Task: estimate the ωB97X-D3(BJ) result for the transition state of the gas-phase silylation CoCp2 + SiH4 → Co(SiH3)Cp + CpH (doublet pathway).
Answer: d(Co–C) of the breaking bond 2.00 Å, Mayer bond order of the scissile cobalt–carbon bond 1.21, d(H–Si) of the breaking bond 2.05 Å, Mayer bond order of the scissile hydrogen–silicon bond 0.23, interatomic distance R(Co-Si) of the incipient bond 2.27 Å and Mayer bond order between the bond-forming Co and Si atoms 0.70

Q: What does PBE0-D3(BJ) give for gaseous Co(CO)2(NO)(PEt3)?
A: The d_Co-C (central atom-ligand bond) is 1.774 Å, the d_Co-N (central atom-ligand bond) is 1.639 Å, the d_Co-P (central atom-ligand bond) is 2.190 Å, the q(Co) of the central atom, IAO is 0.60 e and the atoms-in-molecules (AIM) charge of the central Co atom is 0.57 e.